Calculated properties

Task: estimate the r2SCAN on HSE06 geometries result for a Cu substitutional on Zr (Cu$_\text{Zr}$) in monoclinic zirconium(IV) oxide (#14) (charge -2, spin 1/2, about C1 symmetry, nucleus: O with 1 Cu at 1.91 Å and 2 Zr at 1.99 to 2.11 Å, 1.91 Å from the atom with the most spin).
Answer: ¹⁷O C$_Q$ -2.74 MHz and Voronoi spin population of the atom 0.072 electrons

Q: What does r2SCAN on HSE06 geometries give for a Si–C defect pair (Si$_\text{Hf}$–C$_\text{O}$) in m-hafnium(IV) oxide (charge +3, spin 1/2, on the O site with 3 Hf at a mean 2.08 Å, about C1 symmetry, nucleus: O with 1 C at 1.33 Å and 2 Hf at 2.11 to 2.32 Å, 1.33 Å from the atom with the most spin)?
A: The ¹⁷O C$_Q$ is -7.35 MHz and the Voronoi spin population of the atom is 0.121 electrons.

Task: estimate the r2SCAN on HSE06 geometries result for a vacancy–N defect pair (V$_\text{O}$–N$_\text{O}$) in zincite (zinc monoxide) (charge +2, spin 1/2, about Cs symmetry, nucleus: O with 4 Zn at 1.94 to 1.97 Å, 3.29 Å from the atom with the most spin, mean of 2 alike).
Answer: ¹⁷O C$_Q$ 0.33 MHz and Voronoi spin population of the atom 0.013 electrons

Task: estimate the r2SCAN on HSE06 geometries result for an oxygen divacancy (V$_\text{O}$–V$_\text{O}$) in alpha-quartz germanium(IV) oxide (#152) (charge -1, spin 1/2, about C2 symmetry, nucleus: O with 2 Ge at 1.71 to 1.83 Å, 1.83 Å from the atom with the most spin, mean of 2 alike).
Answer: ¹⁷O C$_Q$ -7.27 MHz and Voronoi spin population of the atom 0.019 electrons